First-principles data

compound & space group & case & theory & remark & result & observed \\
\hline
NbS$_2$ & - & freestanding sheet, on the lattice of NbSe2 & SevenNet-l3i5 (machine-learned potential) & - & softest optical mode frequency at q = 0 (negative if unstable) 211.8 1/cm & - \\
palmierite-type Ba$_3$Nb$_2$O$_8$ & R$\bar{3}$m & +4.5% uniaxial strain along [1-100] & MACE-MPA-0 (machine-learned potential) & - & E$_{strained}$ − E$_{unstrained}$ 2.082 meV/atom; axial stress under uniaxial loading (tensile positive) 1.011 GPa & - \\
BiGaS$_3$ & R3c & on the lattice of BiInS3 & PBEsol & doubtful & direction-averaged optical dielectric constant 12.30; n$_{avg}$ (long-wavelength limit, mean over directions) 3.507 & - \\
ordered InGa$_{0.5}$Al$_{0.5}$S$_3$ & P$\bar{6}$m2 & at 2 GPa & PBEsol & - & m$_h$* (harmonic average over directions) 0.810 m₀ & - \\
CdSnP$_2$ & P3m1 & at 3 GPa & PBE & - & density of states N(E) averaged over approximately E$_F$ ± 0.2 eV 0.149 states/eV per atom; average electron speed at the Fermi level 2.696 10⁵ m/s & - \\
LuAuGe & P6$_3$mc & - & LDA & doubtful & density of states N(E) averaged over approximately E$_F$ ± 0.2 eV 0.141 states/eV per atom & - \\
ordered GaTe$_{0.25}$Se$_{0.5}$S$_{0.25}$ & P3m1 & P3m1 order with 0% unlike pairs & PET-OMAD-S+D3(BJ) (machine-learned potential) & - & average volume per atom 23.5 A^3/atom & - \\
O3-CoLiO2 & - & +0.5% strain applied along the [0001] axis & GW (G0W0@PBE) & - & calculated bandgap 1.89 eV & - \\
NbMnIrNi & Pmm2 & - & PBEsol & - & density of states N(E) averaged over approximately E$_F$ ± 0.4 eV 0.955 states/eV per atom; max. atomic spin moment m$_s$ 2.660 μ_B & - \\
NaAlH$_4$ & I$\bar{4}$m2 & - & vdW-DF2 & doubtful: it includes the strain energy of another functional's geometry & formation energy per atom -0.32 eV atom⁻¹ & NaAlH4 (I41/a): formation enthalpy -115.5 kJ/mol (298 K) \\
Ta2NbP3 & P-62m & - & SevenNet-l3i5 (machine-learned potential) & - & softest optical mode frequency at q = 0 (negative if unstable) 110.1 1/cm & - \\
ordered Ta$_{0.25}$Nb$_{0.75}$P & Imm2 & - & MACE-MPA-0 (machine-learned potential) & - & B$_0$ 194 GPa & - \\